{"compound": "CsAu3TiS4", "space_group": "P-43m", "method": "hybrid DFT (HSE06)", "calculated energy band gap [eV]": 0.98}
{"compound": "KNi2TeSe", "space_group": "P4/mmm", "method": "DFT (r2SCAN)", "average volume per atom [Å3/atom]": 22.0}